Computed values

Compound  Space group  System  Method  Remark  Result
amorphous TiO2 surface with an OH density of 4.1 nm⁻²  -  MoF6 adsorbed, supercell area 1.46 nm², p_gas = 10 Pa  transition-state theory on r²SCAN+rVV10  not checked against measurements; one patch of a glass that a learned potential made  common logarithm of the fraction of sites occupied by the intact molecule at equilibrium at 250 °C, disregarding reactions -5.0
an O vacancy with added 2 H near the interface of amorphous Al2O3 on amorphous InGa3Zn2O8  -  0.3 Å into the amorphous InGa3Zn2O8 from interface 1  HISS  one site in one model; includes a wider rearrangement of the stack; a lower structure may be missing; the passivant doesn't stay bonded at the defect; a nearby site is lower; a lower state of another sort isn't counted; an unsure charge correction; its depth differs with its charge; not checked against measurements  reaction energy of passivation with H2 as the atomic reservoir, EF at midgap of amorphous InGa3Zn2O8 (negative if exothermic) -1.81 eV
wurtzite Al0.67Sc0.33N doped with Si (6.25% of cation sites), charge-compensated by cation vacancies (2.08% of cation sites)  -  zero stress, single Al28Sc16Si3N48 SQS, monodomain state  r²SCAN+rVV10  this method missed its lab check  piezoelectric coefficient d33 20.6 pm/V; piezoelectric coefficient d31 -7.2 pm/V; piezoelectric coefficient d15 -3.4 pm/V; d33,f with in-plane substrate clamping, along c 11.78 pm/V
Si3H8 on the Si/Ti-terminated C54 TiSi2(131) surface (a < b < c setting)  -  -  rev-vdW-DF2  -  d_min(Si–Ti), adsorbate Si to surface Ti 2.63 Å; nearest-neighbor distance from adsorbate Si to surface Si 2.54 Å; d_min(H–Ti), adsorbate H to surface Ti 1.84 Å; d_min(H–Si), adsorbate H to surface Si 1.70 Å; longest silicon-hydrogen bond length in the adsorbate 1.68 Å; longest Si-Si bond length in the adsorbate 2.60 Å
Cr + As system (two neutral atoms in free space)  -  for the lowest-energy unrestricted determinant found  scalar-relativistic r²SCAN  -  twice the total spin projection (2S_z) at 0.25 Å 1; twice the total spin projection (2S_z) at 0.3 Å 1; twice the total spin projection (2S_z) at 0.35 Å 1; twice the total spin projection (2S_z) at 0.4 Å 1; twice the total spin projection (2S_z) at 0.45 Å 1; twice the total spin projection (2S_z) at 0.5 Å 1
zirconium disilicide  Cmcm, orthorhombic  migration of the H interstitial, at the highest-energy saddle point for 3D diffusion, H coordinated by 2 Si and 2 Zr  r²SCAN  -  closest H-Si contact 1.70 Å; closest H-Zr contact 1.94 Å; H offset from the nearest ideal Si position 1.60 Å; hydrogen hopping distance 1.21 Å
amorphous SiOₓ with x = 1.5  -  -  DD-PBE0 on r²SCAN+rVV10 cells  the glass is a bond-switching model  calculated band gap including tail states 5.84 eV
Si nitride Si-N bond cleavage by HF2⁻ (Si(NH2)2(OH)-NHSiH3 cluster, aqueous phase)  -  associative attack at 1 molar etchant, with 3 more water molecules included explicitly  PBE0-D3(BJ)/SMD//B3LYP-D4  this method missed its lab check; in ωB97M-V/SMD it lies below a neighboring minimum, so is no barrier from that side  ΔG of TS2 vs. separated reactants (H transfer, 25 °C) 36.0 kJ/mol; relative Gibbs energy of the third transition state (hydrogen transfer, 25 °C, separated reactants = 0) 38.3 kJ/mol; ΔG‡ of TS4 (Si–N bond scission) measured from the separated reactants at 25 °C 10.3 kJ/mol
OH-terminated amorphous SiO2 (4.1 OH nm⁻²)  -  N atom (in C12H33HfN4; bonded to H, 2 C and Hf; donating an H bond to O) of reacted Hf(NEtMe)4 (turned into C12H33HfN4 (with H from the slab, on O)), at a coverage of 0.69/nm²  r²SCAN on r²SCAN+rVV10 geometries  one small patch, and a learned potential made the glass; the surface is metastable, as it has a lower form; other products may be lower  ground-state partial charge on N from Bader analysis -1.18 e; Bader charge of N with the core hole (hole charge included) -1.19 e; number of electrons gained by the adsorbate on core-hole formation from Bader analysis, which overestimates the charge transfer 0.06
the reaction Al(C2H5)2(Cp)* → Al(C2H5)2* + (Cp)* on Al/Rh-terminated RhAl(110)  -  -  optB88-vdW//rev-vdW-DF2  the same calculation in rev-vdW-DF2 missed its lab check  activation energy from the adsorbed reactant 0.58 eV; saddle-point energy with respect to the gaseous reactant -1.76 eV
a-Si3N4 with 4.3 NH2/nm² and 4.3 NH/nm²  -  (cyclopentadienyl)tris(dimethylamido)hafnium adsorbed on a full inhibitor layer of 1,2,4-triazole (bound by triazole + NH2* → C2H2N3* + NH3; 3.4 per nm²), 1.16 nm² periodic slab model  ωB97M-V//r²SCAN+rVV10  not checked against measurements; one patch of a glass that a learned potential made; the slab has a lower form  adsorption energy of the intact molecule, negative when bound -0.98 eV
hydrogen-terminated Si(111) surface with one H atom bonded to each topmost Si  -  reaction Si-H* + AlMe3 → Si-AlMe2* + CH4 (ligand exchange on a hydrogen-ended surface), computational cell spanning 1.15 nm^2  r²SCAN+rVV10  not checked against measurements  intrinsic activation energy (adsorbed state to transition state) 0.96 eV; energy of the activated complex with the isolated reactants taken as zero 0.54 eV; E(TS) − E(adsorbed products) 1.41 eV; effective activation barrier E_eff (maximum height of any state above any preceding state, desorption included) 0.96 eV
Cl⁻ + Ru(CO)⁺ ion-pair channel of gas-phase RuCl(CO) under electron impact  -  -  ωB97M-V//ωB97X-D3(BJ)  not checked against measurements; a ground state's spin is unsure  thermochemical threshold at 0 K 7.38 eV
Si nitride Si-N bond cleavage by HF2⁻ (Si(OH)F2-NHSiH3 cluster, aqueous phase)  -  associative attack at 1 molar etchant, with 3 more water molecules included explicitly  ωB97M-V/SMD//B3LYP-D4  this method missed its lab check; the change with temperature is unreliable; ωB97M-V's Si-N barriers are far below those from measured etch rates  effective activation Gibbs energy at 80 °C (maximum rise above the lowest preceding minimum, reactants included) 30.5 kJ/mol; common logarithm of the transition-state theory (TST) rate per bond per second in 1 molar etchant at 80 °C 8.4
S_i within the layer of freestanding monolayer MoS2 (2H phase) under a biaxial tensile strain of 4%  -  -  HSE06  the same atoms are lower as another defect; the spin is unsure; may be a broken-symmetry spin state; such sites, shapes and spins missed their lab check  total spin moment, charge state -1 1 μB
surface reaction Mo(NH3)Cl(ads) → Mo(NH2)Cl(ads) + H(ads) on the Mo/N-terminated (001) plane of β-Mo2N  -  -  harmonic transition-state theory on RPBE//rev-vdW-DF2  the program warned about an electronic state  log10 of the backward rate constant in site⁻¹ s⁻¹ at 300 °C and unit coverages -1.7